Computed values

wurtzite ZnS with Cd on 25% of the cation sites, stress-free, one quasi-random Zn36Cd12S48 cell, single domain; PBEsol (remark: not checked against measurements); e33 piezoelectric coefficient 0.25 C/m2; e31 piezoelectric coefficient -0.18 C/m2; e15 piezoelectric coefficient -0.13 C/m2; e31,f piezoelectric coefficient of a substrate-clamped film -0.27 C/m2
polar orthorhombic (space group No. 29) Hf0.5Zr0.5O2 co-substituted with Gd (3.12% of cation sites) and Sc (3.12% of cation sites) plus compensating O-site vacancies (1.56% of O sites), stress-free, one quasi-random Hf15Zr15GdScO63 cell, single domain, axis 1 the long one and 3 along the polarization as counted from fluorite; PBEsol (remark: not checked against measurements); e33 piezoelectric coefficient -1.35 C/m2; e31 piezoelectric coefficient -1.19 C/m2; e32 piezoelectric coefficient -1.58 C/m2; e15 piezoelectric coefficient -0.16 C/m2; e24 piezoelectric coefficient 0.69 C/m2
polar orthorhombic (Pca21) ZrO2 with Gd on 12.5% of the cation sites and compensating vacancies on 3.12% of the O sites, (111) film at 0% biaxial strain, one quasi-random Zr28Gd4O62 cell, single domain, axis 1 the long one and 3 along the polarization as counted from fluorite; LDA (remark: not checked against measurements; a more distorted form of the stress-free polar phase is lower; functionals disagree widely); e33 piezoelectric coefficient -0.55 C/m2
Gd-doped polar orthorhombic Hf0.25Zr0.75O2 (Pca2₁) with Gd on 12.5% of cation sites and charge-compensating vacancies on 3.12% of O sites, stress-free, one quasi-random Zr21Hf7Gd4O62 cell, single domain, axis 1 the long one and 3 along the polarization as counted from fluorite; HSE06 (remark: not checked against measurements; the polar phase is strongly distorted; a more distorted form of the stress-free polar phase is lower; linear only in small strains; functionals disagree widely); e33 piezoelectric coefficient -0.63 C/m2
wurtzite-structure GaN containing 16.7 at.% magnesium and 16.7 at.% hafnium relative to total cations, stress-free, one quasi-random Ga32Mg8Hf8N48 cell, single domain; LDA (remark: not checked against measurements); e33 piezoelectric coefficient 1.72 C/m2; e31 piezoelectric coefficient -0.54 C/m2; e15 piezoelectric coefficient -0.30 C/m2; e31,f piezoelectric coefficient of a substrate-clamped film -1.34 C/m2
wurtzite Al0.67Sc0.33N with Lu on 4.17% of the cation sites, stress-free, one quasi-random Al30Sc16Lu2N48 cell, single domain; r2SCAN (remark: not checked against measurements); e33 piezoelectric coefficient 2.51 C/m2; e31 piezoelectric coefficient -0.72 C/m2; e15 piezoelectric coefficient -0.22 C/m2; e31,f piezoelectric coefficient of a substrate-clamped film -2.38 C/m2
Pca2₁ ZrO2 with La on 6.25% and Nb on 6.25% of the cation sites, stress-free, one quasi-random Zr28La2Nb2O64 cell, single domain, axis 1 the long one and 3 along the polarization as counted from fluorite; PBEsol (remark: not checked against measurements); e33 piezoelectric coefficient -1.83 C/m2; e31 piezoelectric coefficient -1.92 C/m2; e32 piezoelectric coefficient -1.83 C/m2; e15 piezoelectric coefficient -0.29 C/m2; e24 piezoelectric coefficient 0.85 C/m2
Al-doped polar orthorhombic HfO2 (Pca2₁) with Al on 6.25% of cation sites and charge-compensating vacancies on 1.56% of O sites, (111) film at -1% biaxial strain, one quasi-random Hf30Al2O63 cell, single domain, axis 1 the long one and 3 along the polarization as counted from fluorite; LDA (remark: not checked against measurements); e33 piezoelectric coefficient -1.52 C/m2; e31 piezoelectric coefficient -0.95 C/m2; e32 piezoelectric coefficient -1.57 C/m2; e15 piezoelectric coefficient -0.12 C/m2; e24 piezoelectric coefficient 0.88 C/m2
Pca2₁ ZrO2 with Ca on 3.12% and Nb on 6.25% of the cation sites, stress-free, one quasi-random Zr29Nb2CaO64 cell, single domain, axis 1 the long one and 3 along the polarization as counted from fluorite; PBEsol (remark: not checked against measurements); e33 piezoelectric coefficient -1.52 C/m2; e31 piezoelectric coefficient -1.73 C/m2; e32 piezoelectric coefficient -1.82 C/m2; e15 piezoelectric coefficient -0.26 C/m2; e24 piezoelectric coefficient 0.83 C/m2
Mg-doped polar orthorhombic HfO2 (Pca2₁) with Mg on 3.12% of cation sites and charge-compensating vacancies on 1.56% of O sites, (001) film at -1% biaxial strain, one quasi-random Hf31MgO63 cell, single domain, axis 1 the long one and 3 along the polarization as counted from fluorite; r2SCAN (remark: not checked against measurements); e33 piezoelectric coefficient -0.82 C/m2; e31 piezoelectric coefficient -1.21 C/m2; e32 piezoelectric coefficient -1.35 C/m2; e15 piezoelectric coefficient -0.16 C/m2; e24 piezoelectric coefficient 0.68 C/m2
hafnium-doped wurtzite Al0.75Sc0.25N (12.5% of the cation sites) with 4.17% compensating cation vacancies, stress-free, one quasi-random Al28Sc12Hf6N48 cell, single domain; r2SCAN (remark: not checked against measurements); e33 piezoelectric coefficient 3.02 C/m2; e31 piezoelectric coefficient -0.62 C/m2; e15 piezoelectric coefficient -0.15 C/m2; e31,f piezoelectric coefficient of a substrate-clamped film -2.53 C/m2
wurtzite-structure ZnO containing 16.7 at.% sodium and 16.7 at.% aluminum relative to total cations, stress-free, one quasi-random Zn32Na8Al8O48 cell, single domain; r2SCAN+rVV10 (remark: not checked against measurements); e33 piezoelectric coefficient 1.21 C/m2; e31 piezoelectric coefficient -0.54 C/m2; e15 piezoelectric coefficient -0.45 C/m2; e31,f piezoelectric coefficient of a substrate-clamped film -1.22 C/m2
silicon-doped Hf0.5Zr0.5O2 in the polar Pca2_1 phase, Si on 6.25% of cation sites, (111) film at 0% biaxial strain, one quasi-random Hf15Zr15Si2O64 cell, single domain, axis 1 the long one and 3 along the polarization as counted from fluorite; PBEsol (remark: not checked against measurements); e33 piezoelectric coefficient -1.61 C/m2; e31 piezoelectric coefficient -1.85 C/m2; e32 piezoelectric coefficient -1.50 C/m2; e15 piezoelectric coefficient -0.36 C/m2; e24 piezoelectric coefficient 0.84 C/m2
polar orthorhombic (space group No. 29) ZrO2 co-substituted with Al (6.25% of cation sites) and Y (6.25% of cation sites) plus compensating O-site vacancies (3.12% of O sites), stress-free, one quasi-random Zr28Al2Y2O62 cell, single domain, axis 1 the long one and 3 along the polarization as counted from fluorite; PBEsol (remark: not checked against measurements; a more distorted form of the stress-free polar phase is lower); e33 piezoelectric coefficient -1.89 C/m2; e31 piezoelectric coefficient -1.54 C/m2; e32 piezoelectric coefficient -1.57 C/m2; e15 piezoelectric coefficient -0.21 C/m2; e24 piezoelectric coefficient 0.80 C/m2
Al0.75Sc0.25N (wurtzite), Y content 8.33% of cation sites, (0001) film at +3% biaxial strain, one quasi-random Al32Sc12Y4N48 cell, single domain; r2SCAN (remark: not checked against measurements); e33 piezoelectric coefficient 3.13 C/m2; e31 piezoelectric coefficient -0.63 C/m2; e15 piezoelectric coefficient -0.10 C/m2; e31,f piezoelectric coefficient of a substrate-clamped film -2.85 C/m2
polar orthorhombic (Pca21) ZrO2 with Sb on 18.8% of the cation sites and compensating vacancies on 4.69% of the O sites, stress-free, one quasi-random Zr26Sb6O61 cell, single domain, axis 1 the long one and 3 along the polarization as counted from fluorite; HSE06 (remark: not checked against measurements); e33 piezoelectric coefficient -1.11 C/m2; e31 piezoelectric coefficient -2.26 C/m2; e32 piezoelectric coefficient -1.60 C/m2; e15 piezoelectric coefficient -0.63 C/m2; e24 piezoelectric coefficient 0.35 C/m2
wurtzite-structure GaN containing 12.5 at.% zinc and 4.17 at.% tungsten relative to total cations, stress-free, one quasi-random Ga40Zn6W2N48 cell, single domain; LDA (remark: not checked against measurements); e33 piezoelectric coefficient 0.86 C/m2; e31 piezoelectric coefficient -0.45 C/m2; e15 piezoelectric coefficient -0.27 C/m2; e31,f piezoelectric coefficient of a substrate-clamped film -0.70 C/m2
wurtzite ZnO with Al on 8.33% of the cation sites and compensating vacancies on 4.17% of the cation sites, stress-free, one quasi-random Zn42Al4O48 cell, single domain; r2SCAN (remark: not checked against measurements); e33 piezoelectric coefficient 1.26 C/m2; e31 piezoelectric coefficient -0.59 C/m2; e15 piezoelectric coefficient -0.47 C/m2; e31,f piezoelectric coefficient of a substrate-clamped film -1.22 C/m2
polar orthorhombic (Pca21) HfO2 with Be on 3.12% of the cation sites and compensating vacancies on 1.56% of the O sites, (001) film at 0% biaxial strain, one quasi-random Hf31BeO63 cell, single domain, axis 1 the long one and 3 along the polarization as counted from fluorite; LDA (remark: not checked against measurements); e33 piezoelectric coefficient -1.77 C/m2; e31 piezoelectric coefficient -1.18 C/m2; e32 piezoelectric coefficient -1.46 C/m2; e15 piezoelectric coefficient -0.05 C/m2; e24 piezoelectric coefficient 0.67 C/m2
Al0.75Sc0.25N (wurtzite), Y content 2.08% of cation sites, stress-free, one quasi-random Al35Sc12YN48 cell, single domain; r2SCAN (remark: not checked against measurements); e33 piezoelectric coefficient 2.16 C/m2; e31 piezoelectric coefficient -0.68 C/m2; e15 piezoelectric coefficient -0.28 C/m2; e31,f piezoelectric coefficient of a substrate-clamped film -1.79 C/m2
GaN (wurtzite), Lu content 16.7% of cation sites, (0001) film at +3% biaxial strain, one quasi-random Ga40Lu8N48 cell, single domain; PBEsol (remark: not checked against measurements); e33 piezoelectric coefficient 1.91 C/m2; e31 piezoelectric coefficient -0.32 C/m2; e15 piezoelectric coefficient -0.13 C/m2; e31,f piezoelectric coefficient of a substrate-clamped film -1.12 C/m2
wurtzite-structure Al0.75Sc0.25N containing 8.33 at.% calcium and 8.33 at.% titanium relative to total cations, stress-free, one quasi-random Al28Sc12Ti4Ca4N48 cell, single domain; HSE06 (remark: not checked against measurements); e33 piezoelectric coefficient 2.36 C/m2; e31 piezoelectric coefficient -0.63 C/m2; e15 piezoelectric coefficient -0.25 C/m2; e31,f piezoelectric coefficient of a substrate-clamped film -2.10 C/m2
AlN (wurtzite), La content 33.3% of cation sites, (0001) film at +3% biaxial strain, one quasi-random Al32La16N48 cell, single domain; LDA (remark: not checked against measurements); e33 piezoelectric coefficient 1.64 C/m2; e31 piezoelectric coefficient -0.74 C/m2; e15 piezoelectric coefficient -0.62 C/m2; e31,f piezoelectric coefficient of a substrate-clamped film -1.49 C/m2
Al-doped polar orthorhombic HfO2 (Pca2₁) with Al on 6.25% of cation sites and charge-compensating vacancies on 1.56% of O sites, stress-free, one quasi-random Hf30Al2O63 cell, single domain, axis 1 the long one and 3 along the polarization as counted from fluorite; r2SCAN+rVV10 (remark: not checked against measurements); e33 piezoelectric coefficient -1.47 C/m2; e31 piezoelectric coefficient -1.97 C/m2; e32 piezoelectric coefficient -1.64 C/m2; e15 piezoelectric coefficient -0.38 C/m2; e24 piezoelectric coefficient 0.84 C/m2